Computed values

With r2SCAN, we obtain for Cu3V2O9(O2) in C2/m a mean Cu Bader volume of 8.8 Å³, a mean V Bader volume of 7.8 Å³ and a mean O Bader volume of 14.6 Å³.

Calculations on Ni₅Pt₂Sb in Fmmm with r2SCAN yield a mean Ni Bader volume of 10.7 Å³, a mean Pt Bader volume of 16.8 Å³ and a mean Sb Bader volume of 16.0 Å³.

With r2SCAN, we obtain for Ag7S5 in C2/m a mean Ag Bader volume of 18.6 Å³ and a mean S Bader volume of 20.5 Å³.

With r2SCAN, we obtain for Rh₂HfGe in Cmcm a mean Rh Bader volume of 18.1 Å³, a mean Hf Bader volume of 12.8 Å³ and a mean Ge Bader volume of 14.2 Å³.

With r2SCAN, we obtain for Zr₄ZnC₂S in P-6m2 a mean Zr Bader volume of 13.6 Å³, a mean Zn Bader volume of 25.2 Å³, a mean C Bader volume of 14.9 Å³ and a mean S Bader volume of 21.0 Å³.

With r2SCAN+rVV10, we obtain for Ba₂InBiSb in P2₁/m a mean Ba Bader volume of 31.4 Å³, a mean In Bader volume of 28.9 Å³, a mean Bi Bader volume of 49.8 Å³ and a mean Sb Bader volume of 54.5 Å³.

Calculations on KSb in P2₁/c with r2SCAN+rVV10 yield a mean K Bader volume of 24.1 Å³ and a mean Sb Bader volume of 50.8 Å³.

With r2SCAN, we obtain for U₂Mn₁₂P₇ in P-6 a mean U Bader volume of 19.3 Å³, a mean Mn Bader volume of 11.2 Å³ and a mean P Bader volume of 17.3 Å³.

Calculations on TlHgInI2 in P21/m with r2SCAN+rVV10 yield a mean Tl Bader volume of 29.0 Å³, a mean Hg Bader volume of 32.0 Å³, a mean In Bader volume of 27.7 Å³ and a mean I Bader volume of 43.7 Å³.

With r2SCAN+rVV10, we obtain for Cs₃RuBr₇ in P4/mbm a mean Cs Bader volume of 39.4 Å³, a mean Ru Bader volume of 13.9 Å³ and a mean Br Bader volume of 38.2 Å³.

Calculations on SrCa₇Mn₆Ti₂O₂₄ in Amm2 with r2SCAN+U yield a mean Sr Bader volume of 14.3 Å³, a mean Ca Bader volume of 11.2 Å³, a mean Mn Bader volume of 6.5 Å³, a mean Ti Bader volume of 6.5 Å³ and a mean O Bader volume of 11.7 Å³.

Calculations on Rb₅Au₄ in P2₁/c with r2SCAN yield a mean Rb Bader volume of 31.4 Å³ and a mean Au Bader volume of 47.7 Å³.